* hydroxylated monoclinic HfO2(-111), with 2.3 terminal OH and 2.3 bridging OH per nm², surface Hf atom (bonded to 6 O, and to F of the adsorbate; 1.6 Å below the adsorbate-free surface's top heavy atom; one of 2 alike) beside intact adsorbed SiF4, coverage 0.76 per nm²: PBEsol ΔSCF on r²SCAN+rVV10 geometries (remark: its lab check passed, but had no case like this; its calibration, in a metal, may not carry over; less sure for a transition metal in a compound) core-level Hf 4f7/2 binding energy (from the vacuum level of the adsorbate-free surface, calibrated to one measured line) 21.28 eV